First-principles data

Formula & Case & Method & Remark & Result \\
\hline
GaN & phosphorus–boron defect pair (P$_{\mathrm{N}}$–B$_{\mathrm{Ga}}$), charge state 0 & DFT-r2SCAN & such values missed their lab check & N 1s core-electron binding energy shift ΔCEBE referenced to defect-free bulk (initial-state model, mean of 3 atoms at a distance of 2.1 Å from the defect centre) 0.26 eV; initial-state chemical shift of the nitrogen 1s binding energy for one atom 3.2 Å from the centre of the defect, referenced to the perfect lattice -0.15 eV \\
free-standing (001) slab of antipolar orthorhombic (Pbca) Hf$_{0.5}$Zr$_{0.5}$O$_{2}$ with 6 cation layers & clean slab, Hf and Zr on alternating planes, indexed to a 10.0 × 5.2 × 5.1 Å bulk cell & one-shot HSE06 on r²SCAN+rVV10 orbitals and geometries & not checked against measurements & surface energy per unit area (mean of both faces) 1.75 J m⁻²; relative energy with the bulk monoclinic (P21/c) phase set to zero 532.1 meV per cation; bulk energy of the parent phase with respect to monoclinic P21/c bulk 55.1 meV per cation \\
free-standing graphene sheet with one Br atom on it and a V$_{6}$ pore (one missing hexagon) whose 6 edge atoms are replaced by O & - & rev-vdW-DF2 on r²SCAN+rVV10 geometries & r2SCAN+rVV10 missed the one such barrier measured; partly strain, at r2SCAN+rVV10's lattice constant & saddle-point energy for passage through the sheet relative to the isolated atom 0.39 eV; energy relative to ½ Br2 (at the transition state for passing through) 1.63 eV \\
t-ZrO$_{2}$:Sc (P42/nmc) with 6.25% Sc on the cation sublattice and 1.56% charge-compensating V_O on the O sublattice & -3% biaxial strain relative to the polar phase's (001) plane, lowest-energy orientation for this phase, one Zr$_{30}$Sc$_{2}$O$_{63}$ SQS cell & DFT-r2SCAN & the same calculation in r2SCAN+rVV10 missed its lab check & average clamped static dielectric constant 40.2; out-of-plane static dielectric constant at fixed strain, with the fourfold axis along the film normal 18.8; lowest principal static dielectric constant at constant strain 18.8; intermediate principal clamped static permittivity ε^S 45.3; largest principal low-frequency dielectric constant, clamped (fixed strain) 56.6 \\